At the HSE06 on r²SCAN+rVV10 geometries level, an SnS-type monolayer of SnSe (at +2% biaxial strain, uniform polarization reversal at fixed lattice) (remark: not checked against measurements; not at this method's own saddle) shows a ferroelectric switching barrier of 85.07 meV per 4-atom cell.
At the LDA level, a one-monolayer-thick SnS nanosheet adopting the SnS structure type (ε_biaxial = +1%, homogeneous +P to −P switching, clamped cell) (remark: not checked against measurements) shows a ferroelectric switching barrier of 2.13 meV per 4-atom cell.
At the LDA level, SnS-structured monolayer GeSe (ε_biaxial = -1%, homogeneous +P to −P switching, clamped cell) (remark: not checked against measurements) shows a ferroelectric switching barrier of 14.21 meV per 4-atom cell.
At the r²SCAN level, SnS-structured monolayer GeS (ε_biaxial = -2%, homogeneous +P to −P switching, clamped cell) (remark: not checked against measurements; the gap closes away from the polar form, so it's sensitive to the k-mesh) shows a ferroelectric switching barrier of 629.84 meV per 4-atom cell.
According to r²SCAN, an SnS-type monolayer of SnTe (at +4% strain along the zigzag axis with the other axis held, uniform polarization reversal at fixed lattice) (remark: not checked against measurements) has a ferroelectric switching barrier of 11.74 meV per 4-atom cell.